| compound | symmetry | case | method | remark | result |
|---|---|---|---|---|---|
| YMgInS<sub>4</sub> | Imma, #74 | Sn<sub>In</sub> | DFT-HSE06 | - | (+1/0) level relative to the valence band maximum 1.70 eV; (+1/0) level's depth below the conduction band minimum 0.02 eV |
| olivine Mg<sub>2</sub>GeO<sub>4</sub> | - | V<sub>O</sub>, crystallographic site 8d, x/a = 0.16, y/b = 0.52, z/c = 0.27 | DD-RSH-CAM | further charges may be stable | (+2/0) level relative to the valence band maximum 4.16 eV; (+2/0) level's depth below the conduction band minimum 3.46 eV |
| ordered In<sub>0.5</sub>Al<sub>0.5</sub>N | Pmc2<sub>1</sub>, #26 | N<sub>Al</sub> | DFT-HSE06 | - | (0/-2) level relative to the valence band maximum 2.41 eV; (0/-2) level's depth below the conduction band minimum 0.09 eV |
| CsHoZnTe3 | Cmcm | Li on Zn's site | DFT-HSE06 | 4f levels left out | (0/-1) level relative to the valence band maximum 0.04 eV; (0/-1) level's depth below the conduction band minimum 2.03 eV |
| ZnTe | - | V<sub>Zn</sub> | r2SCAN+rVV10 with HSE06 band edges | further charges may be stable | (-1/-2) level relative to the valence band maximum 0.66 eV; (-1/-2) level's depth below the conduction band minimum 1.66 eV |
| YSc<sub>3</sub>O<sub>6</sub> | Ia-3, #206 | N<sub>O</sub> | DFT-HSE06 | - | (0/-1) level relative to the valence band maximum 2.20 eV; (0/-1) level's depth below the conduction band minimum 3.23 eV |
| MgB<sub>2</sub>C<sub>2</sub> | Cmce, #64 | C<sub>B</sub>, 8e site (0.25, 0.09, 0.25) | r2SCAN with HSE06 band edges | - | (+1/0) level relative to the valence band maximum 1.57 eV; (+1/0) level's depth below the conduction band minimum 0.32 eV |
| monoclinic ZrO<sub>2</sub> | P2<sub>1</sub>/c, #14 | (Ga<sub>Zr</sub>–Ta<sub>Zr</sub>) defect complex | DFT-r2SCAN | some electrons of Ga_Zr–Ta_Zr(-3) may be the host's own | (-1/-3) level relative to the valence band maximum 4.47 eV |